Calculated properties

crystal	symmetry	case	theory	mean distance to the closest neighbouring atom [angstrom]	vertical distance between the film's topmost and bottommost nuclei [angstrom]	separation of the closest pair of atoms [angstrom]
tetragonal Al3CuLa(100) surface	No. 107	film thickness 8.5 Å	PBEsol	2.598	6.647	2.372
tetragonal NiFeLi2O4(100) surface	No. 119	film thickness 5.9 Å	LDA	1.881	4.207	1.808